Calculated properties

## gaseous SnF4(NHMe2), name: (dimethylamine)tetrafluorotin
binary-encounter-Bethe (BEB) theory on G0W0 levels//ωB97X-D3(BJ) results
remark: not checked against measurements
total electron ionization cross section at 200 eV: 13.4 Å²
total electron ionization cross section at 500 eV: 8.44 Å²
total electron ionization cross section at 1000 eV: 5.27 Å²

## Al3Sc (L12, Cu3Au structure type), Σ5 (310)[001] symmetric tilt GB, Ag on Al site, on the most open Al site of the GB, 1 solute/1.06 nm²
r2SCAN results
remark: not checked against measurements
solute binding energy relative to a substitutional site in bulk Al3Sc, negative if bound: -0.10 eV

## CdTe (space group F-43m) doped with 9.0×10²⁰ cm⁻³ Al occupying 6.25% of the Cd sublattice, ordered neutral dopants, r2SCAN+rVV10 lattice parameters of the pristine host, spin-orbit coupling neglected
r2SCAN results
remark: not checked against measurements
scattering potential of the dopant for conduction electrons (product of cell volume and r.m.s. matrix element, wave vector change 0.96 Å⁻¹, 1.06 eV from the band edge): 37 eV Å³

## wurtzite AlN, complex of a boron atom occupying an aluminum lattice site and a magnesium atom occupying an aluminum lattice site (BAl–MgAl), charge -1, atom: B with 4 N at 1.59 to 1.73 Å, part of the defect
r2SCAN ΔSCF results
remark: such values missed their lab check, which had only other elements
B 1s core-level binding energy shift relative to substitutional B on the Al site in charge state 0: -0.61 eV
initial-state B 1s binding-energy shift with respect to the B_Al defect with charge 0: -0.63 eV
final-state screening term in ΔEB(B 1s) relative to B_Al(q = 0): 0.02 eV

## bimolecular gas-phase insertion step SiHCl + NbCl5 → Nb(SiHCl2)Cl4
ωB97X-D3(BJ) results
remark: an atom bridges the metal and another atom in the product
Nb–Cl distance in the product (broken bond): 4.06 Å
Mayer bond order (MBO) of the cleaved Nb–Cl bond in the product: 0.03
interatomic distance R(Nb-Si) of the newly created bond in the product: 2.55 Å
Nb-Si Mayer BO (bond formed, product): 0.91
interatomic distance R(Si-Cl) of the newly created bond in the product: 2.04 Å
Si-Cl Mayer BO (bond formed, product): 1.20

## amorphous Si52N56H16 (a model of Si-rich SiN:H at 13 at.% H concentration), reaction Si-N + HBr → Si-Br + H-N of one molecule with one Si-N bond, one representative bond, length 1.75 Å, reacting Si center with 1 H and 3 N neighbors, departing N with 3 Si at 108° and 133° relative to the bond
PBE0-D3(BJ) on r2SCAN+rVV10 geometries results
remark: the glass is a bond-switching model
computed Γ-point band gap of the cell before the molecule is introduced: 4.08 eV
computed Γ-point band gap of the supercell in the pre-reaction complex: 4.04 eV
computed cell bandgap at the Γ point after the reaction: 4.06 eV

## GeTe (space group R3m), polar rhombohedral structure, in biaxial tension in (10-10), equal strains in the plane, free along its normal
r2SCAN results
remark: past the first instability in r2SCAN
d(Ge–Te) of the most stretched bond at biaxial strain ε = 18%: 3.956 Å
d(Ge–Te) of the most stretched bond at biaxial strain ε = 20%: 4.034 Å
d(Ge–Te) of the most stretched bond at biaxial strain ε = 22%: 4.123 Å

## unmodified niobium (110), ordered monolayer of the thiol C8H18S (R-SH → RS* + ½ H2, R = octyl), 5.21 × 10¹⁴ molecules/cm², 2 per cell
rev-vdW-DF2 results
remark: this kind of calculation missed its lab check; such tilts were far too large
mean tilt angle θ of the tails relative to the surface normal: 29 °

## surface-hydroxylated bixbyite-structured In2O3(111) bearing 3.4 bridge-bonded OH per nm², Sn atom (in C6H18N3Sn; bonded to 3 N, and to O of the surface) of the adsorbed product of the step O-H* + Sn(NMe2)4 → O-Sn(NMe2)3* + HNMe2, adsorbed at an areal density of 0.56/nm²
r2SCAN ΔSCF on r2SCAN+rVV10 geometries results
remark: its lab check passed, but had no case like this; its calibration, in a metal, may not carry over; the product may have lower forms
Sn 3d5/2 BE (vs. E_vac of the adsorbate-free surface, one-point calibration to experiment): 491.03 eV

## bare Cu(111), one impact of a neutral 50 eV Ar atom, incident at 75° from the normal, on a line that passes 1.68 Å from Cu at the top and 0.98 Å from Cu at the top, slab at 0 K, depths below the host's highest atom, negative above it
r2SCAN molecular dynamics results
remark: one trajectory, not a mean
nearest-neighbor distance of the projectile at t = 0.8 fs: 4.06 Å
nearest-neighbor distance of the projectile at t = 5 fs: 3.99 Å
nearest-neighbor distance of the projectile at t = 9.2 fs: 3.86 Å
nearest-neighbor distance of the projectile at t = 13.4 fs: 3.62 Å
nearest-neighbor distance of the projectile at t = 17.6 fs: 3.47 Å
nearest-neighbor distance of the projectile at t = 21.8 fs: 3.34 Å

## SrO-terminated tetragonal SrTiO3(001), hydroxylated with 3.3 two-Sr-bridging OH and 3.3 lattice OH per nm², with ZrCl4 adsorbed, intact molecule, surface coverage 0.83 nm^-2
r2SCAN+rVV10 results
remark: the real surface's reconstruction is left out; the surface is metastable, as it has a lower form; a bond of the surface opens
surface distortion energy: 2.41 eV
energy cost of distorting the adsorbate from its free geometry to its adsorbed geometry: 2.34 eV
adsorbate-slab interaction energy, excluding deformation energies: -8.86 eV
adsorption energy contribution from nonlocal vdW correlation: -0.57 eV
change in vibrational zero-point energy (ZPE) due to adsorption: 0.03 eV
ω_max of the adsorbate (harmonic): 343 cm-1

## Co (space group P63/mmc), one-dimensional strain normal to (11-20), laterally clamped
PBEsol results
remark: past the first instability in PBEsol
volume change at 48% tensile strain: 48.0 %
volume change at 49.5% tensile strain: 49.5 %
volume change at 50.2% tensile strain: 50.2 %
volume change at 51% tensile strain: 51.0 %
volume change at 54% tensile strain: 54.0 %
volume change at 57% tensile strain: 57.0 %

## the reaction N2O* → N2* + O* on Mo(110) precovered with 1.7 PhEt per nm², 1.75 nm² cell, PhEt: ethylbenzene
optB88-vdW//rev-vdW-DF2 results
remark: the same calculation in rev-vdW-DF2 missed its lab check on clean surfaces' barriers; it may split as it lands; the layer rearranges into a higher form than its reference, and a lower one may exist; the search may have missed a lower arrangement of the layer; no saddle was found on the path
proposed-path barrier height above the adsorbed initial state: 0.13 eV

## reaction Rh(acac)(cod)* → Rh(cod)* + acac* on Rh(111) precovered with 7.6 O per nm², 1.57 nm² cell, acac: acetylacetonate, cod: 1,5-cyclooctadiene
harmonic transition-state theory on rev-vdW-DF2 results
remark: this method missed its lab check on clean surfaces' barriers; the layer has a lower arrangement that the search missed; the layer rearranges into a higher form than its reference, and a lower one may exist; the search may have missed a lower arrangement of the layer; may be too fast, as any rise to the separated fragments isn't counted
log10 of the unblocked reaction probability per gas-surface encounter at 300 °C (no blocking by the layer): -0.3

## clean 4H-SiC(11-20) after uptake of 11.2 HF/nm², A = 1.07 nm² per surface cell
HSE06//r2SCAN+rVV10 results
remark: a rebuilt layer, which a real surface needn't reach; r2SCAN+rVV10 missed its lab check on level shifts
HOMO level of the slab's upper half relative to vacuum: -7.81 eV
CBM of the slab's upper half vs. vacuum: -3.70 eV

## baddeleyite-type HfO2, complex of an indium atom occupying a hafnium lattice site and a copper interstitial (In_Hf–Cu_i), charge -1, spin 1/2, about C1 symmetry, nucleus: Hf with 7 O at 2.07 to 2.28 Å and 1 Cu at 2.69 Å, 2.69 Å from the atom with the most spin
PBEsol on HSE06 geometries results
remark: hardly checked against measurements for such a metal; this charge is never the stable one; the orbital term is left out, and may be large; the isotropic part lacks core polarization
isotropic hyperfine coupling constant of ¹⁷⁷Hf: 3.40 MHz
dipolar ¹⁷⁷Hf hyperfine coupling constant T (A∥ = a_iso + 2T): 3.04 MHz

## Ru-doped 2H-MoTe2 (P63/mmc) with 4.17% of Mo sites substituted (5.4×10²⁰ cm⁻³), bulk van der Waals crystal, ordered neutral dopants, lattice fixed at undoped-host r2SCAN+rVV10 values, mm2 (C2v) site, without spin-orbit coupling
r2SCAN on r2SCAN+rVV10 geometries results
remark: not checked against measurements; another form is close in energy, and other methods may prefer it
energy of the conduction valley at K relative to the band edge in the undoped host: 0.139 eV
change on doping in the energy of the conduction valley at K relative to the band edge: -0.018 eV
depth of the K valence valley below the VBM, undoped host: 0.071 eV
variation with doping of the valence-band valley depth at K below the VB maximum: -0.004 eV

## interstitial H near the Ge(110)/GeO2 interface, amorphous GeO2 layer, 5.6 Å away from interface 2, bonded to 1 oxygen atom(s) when the charge is +1 and 1 when it is -1
HSE06 results
remark: one site in one model; one charge is only metastable; its rebonding leaves an atom further out short of a bond; the H stays a proton, with its electrons on the stack's own atoms; this method missed its lab check
E(+1/0) − EV, with EV of Ge: 0.81 eV
depth of the (+1/0) transition level below the Ge conduction band edge: -0.15 eV
Et − Ev (+1/0), a-GeO2: 4.12 eV
(+1/0) charge transition level below the CBM of amorphous GeO2: 1.07 eV

## first transition state in the aqueous cleavage of the Si-C bond of SiF3-C2H5 (a cluster model of a low-k film, as made or after a plasma) by water, 3 further explicit waters, in pure water, associative path; at this point: Si-O forms
B3LYP-D4/C-PCM results
interatomic distance r(Si-C) for the bond to the departing group: 1.832 Å
abs(ν_imag): 51 cm-1
forming Si–O bond distance: 2.779 Å
bond angle between the attacking and departing groups: 83 °

## F⁻ attack on a Si(OH)3-OSi(OH)2F cluster representing SiO2 with Si–O bond rupture in aqueous medium, associative pathway, 3 additional explicit waters, etchant concentration 1 mol/L
ωB97M-V/SMD//B3LYP-D4 results
remark: this method missed its lab check
gas-phase electronic contribution to the activation free energy at 25 °C: 77.4 kJ/mol
implicit solvation term in ΔG‡ (25 °C): -29.7 kJ/mol
contribution of the zero-point energy change to the free energy of activation at 25 °C: -1.2 kJ/mol
thermal contribution to the activation enthalpy (excluding zero-point energy) at 25 °C: -0.1 kJ/mol
entropy correction (-TΔS) to the Gibbs activation energy at 25 °C: -0.2 kJ/mol

## homogeneous gas-phase protolytic reaction between MoCl4 and H2O2 producing Mo(OOH)Cl3 and HCl
transition-state theory with Eckart tunneling on PBE0-D3(BJ)//ωB97X-D3(BJ) results
remark: the same calculation in ωB97M-V missed its lab check on rates
log10(k∞/cm³ molecule⁻¹ s⁻¹) at 100 °C: -15.1
log10(k∞/cm³ molecule⁻¹ s⁻¹) at 200 °C: -14.8
log10(k∞/cm³ molecule⁻¹ s⁻¹) at 300 °C: -14.6
log10(k∞/cm³ molecule⁻¹ s⁻¹) at 400 °C: -14.5

## amorphous InGaZnO4 with an amorphous SiO2 overlayer (model #2), In atom (bonded to 5 O at 2.05 to 2.16 Å; 3.0 Å from the defect's centre; 1.3 Å into the amorphous InGaZnO4 from the interface) at an O vacancy with added H (charge +1; 0.1 Å into the amorphous SiO2 from the interface) in a stack
r2SCAN ΔSCF on HSE06 geometries results
remark: atoms' shifts narrowly missed their lab check; one small model of the interface; includes a wider rearrangement of the stack
In 3d core-level shift with respect to the mean binding energy in the interior of a-InGaZnO4 without the defect: 0.54 eV

## short-circuited Ru(0001)/Pca2_1-ZrO2(111)/Ru(0001) heterostructure, 6 cation planes thick, hcp Ru strained to fit the film, abrupt single-domain model, polarization counted from cubic fluorite, with 1/2 H added for each outermost cation at its top interface, polarized away from the top interface
PBEsol with a finer k-mesh on r2SCAN+rVV10 geometries results
remark: the same calculation in HSE06 missed its lab check
conduction-band offset from the electrode Fermi level (P away from the interface): 1.44 eV
electron injection barrier at the electrode to which the polarization points: 1.58 eV
depth of the valence-band maximum below the electrode Fermi level (P away from the interface): 2.36 eV
hole injection barrier at the electrode to which the polarization points: 2.22 eV

## Pd (space group Fm-3m), iodine interstitial (I_i), lowest-energy site, I referenced to gas-phase I2
r2SCAN+rVV10 on rescaled r2SCAN geometries results
remark: not checked against measurements; run without spin, though r2SCAN would give the crystal moments; the small cell strains the interstitial, raising its energy
solution energy without ZPE correction: 4.13 eV
energy of solution corrected for zero-point vibrations using r2SCAN frequencies: 4.15 eV

## Al3Hf (space group I4/mmm), freestanding (112) thin film (t = 0.94 nm), D0₂₂ structure, 4 atomic layers, 300 K, current along [1-10]
RPBE on rescaled r2SCAN geometries results
remark: not checked against measurements
ballistic electrical conductance per unit transverse length: 4.32 G₀/nm
ballistic Landauer conductance per cross-sectional area G/A: 0.352 ×10¹⁵ S/m²
specific ballistic conductance (G/A) divided by its bulk value: 0.775
σ/σ_bulk (same constant τ): 0.385

## monoclinic ZrO2 (space group P21/c), selenium atom occupying an oxygen lattice site (SeO), O site, CN = 3 (Zr), d_avg = 2.09 Å, M = 0 μB (q = +4), 1 μB (q = +3), metastable at q = +4
HISS results
remark: it has rearranged away from the named sites; one charge is never the lowest (negative U); such values missed their lab check
Franck–Condon relaxation energy in charge state +4 after a vertical transition from charge state +3: 2.40 eV
electron–phonon coupling strength (Huang–Rhys factor) in charge state +4, from the geometry of charge state +3: 43
effective harmonic phonon energy of the q = +4 potential energy curve in the +4/+3 configuration coordinate diagram: 54 meV
Franck–Condon relaxation energy in charge state +3 after a vertical transition from charge state +4: 1.67 eV
electron–phonon coupling strength (Huang–Rhys factor) in charge state +3, from the geometry of charge state +4: 71
effective harmonic phonon energy of the q = +3 potential energy curve in the +4/+3 configuration coordinate diagram: 21 meV

## amorphous In-Ga-Zn oxide (In:Ga:Zn = 5:1:6), O atom (neighbours Zn at 1.94 Å (which has 4 O), Zn at 2.08 Å (5 O), In at 2.12 Å (6 O)), defect-free, quenched sample 7
r2SCAN results
remark: not checked against measurements; a learned potential made the glass
initial-state oxygen 1s core-electron binding energy minus its mean value in the film without defects: -0.41 eV

## amorphous Ga-Zn oxide (Ga:Zn = 1:5), O atom (bonded to 3 Zn; 2.77 Å from the defect) at interstitial H (charge -1; as a hydroxyl; nearest metals Zn at 2.5 Å, Zn at 2.5 Å, Zn at 3.3 Å, Zn at 3.4 Å and Zn at 3.6 Å)
LAK on r2SCAN geometries results
remark: such values missed their lab check; a learned potential made the glass; it may ionize in a larger cell; metals trap two of the electrons, and in HSE06 such forms are almost never as stable as charge +1
oxygen-17 quadrupolar coupling C_Q: 3.76 MHz

## short-circuited metal-insulator-metal stack (metal: Mo(110), insulator: wurtzite Al0.67Sc0.33N(0001)), 8 cation planes thick, ordered alloy with zigzag chains of the rarer cation, bcc Mo strained to fit the film, single domain, with Y in place of all the outermost cations at its top interface, polarized away from the top interface
r2SCAN+rVV10 results
remark: not checked against measurements; carriers spilled into the film in r2SCAN+rVV10, so barriers and fields reflect a pinned band edge, not the interface
top-interface n-type SBH change from its stoichiometric value: -1.49 eV

## non-crystalline SiOₓ of composition x = 1.5 (Si44O66 cell), one HF molecule, at one cell's bottleneck, in a ring of 7 Si and 7 O atoms, centred 2.33 Å from the nearest atom of the undisturbed glass, closest contact H to O 1.53 Å, at the transition state
r2SCAN+rVV10 results
remark: the glass is a bond-switching model
rigid-host harmonic ω_max of the guest: 3440 cm-1
2nd highest harmonic eigenfrequency of the guest with the glass immobilised: 860 cm-1
guest harm. vib. freq. (3rd highest, glass fixed): 660 cm-1
4th highest guest harmonic frequency in the frozen-host approximation: 320 cm-1
5th highest guest harmonic frequency in the frozen-host approximation: 170 cm-1

## subsurface nitrogen occupying an interstitial position in Sc-terminated ScSi(010), b > a > c, N at 1.7 atoms nm⁻², most stable shallow subsurface site (≤ 2.15 Å)
RPBE on rescaled rev-vdW-DF2 geometries results
remark: the same calculation in rev-vdW-DF2 missed its lab check on pure metals
reaction energy ΔE for NH3(g) → absorbed N + 3/2 H2(g) (ΔE < 0 exothermic): 0.86 eV

## elementary step RuF5* → RuF4* + F* on C2H5-covered Ru(0001) with 4.9 preadsorbed C2H5 per nm², slab area 1.02 × 10⁻¹⁴ cm² per cell
RPBE//rev-vdW-DF2 results
remark: the layer has a lower arrangement that the search missed; the search may have missed a lower arrangement of the layer; further bonds break past the saddle
ΔETS relative to the clean surface (gas-phase reference for both): 0.64 eV